Simulation summary

## Ga$_3$Ir$_2$ (P$\bar{3}$m1, no. 164)
r²SCAN results
root-mean-square Fermi velocity: 6.00 10⁵ m/s

## Cd2Hf2(CN2)3N2 (R-3m)
r²SCAN results
theoretical band gap: 2.96 eV